DFT results

With r2SCAN, we obtain for Hf3GaC2 (space group P63/mmc) a formation enthalpy of -1.02 eV/atom.
With PBEsol+DMFT, we obtain for SnZnTi6 (space group P4/mmm, #123) (biaxially strained by +0.75% in the (001) plane) a max. long-lived d moment (PM state) of 0.290 μ_B, a max. d-shell μ_inst of 1.713 μ_B and a mass enhancement factor of 1.305.